{"compound": "YZr2N3", "space_group": "No. 164", "system": "(01-11) face", "method": "LDA", "surface energy per unit area [J/m²]": 2.2}
{"compound": "La3ZnO", "space_group": "No. 74", "system": "(101) face", "method": "r2SCAN", "remark": "on the LaZn side of (101), next to La and Zn, at a higher saddle than the lowest, with the bond at 1.41 Å", "ETS for N2 dissociation in r2SCAN [eV]": -2.025}